HSE06+D3(BJ) run on AgAuCl4 (space group C2/m) finished: E_onset (α = 10 μm⁻¹) = 2.016 eV, R(589 nm) = 30.16 %, real part of the complex refractive index at 589 nm = 3.091, 589 nm extinction coefficient = 0.984, real part of the complex refractive index at 193 nm = 1.673, 193 nm extinction coefficient = 0.972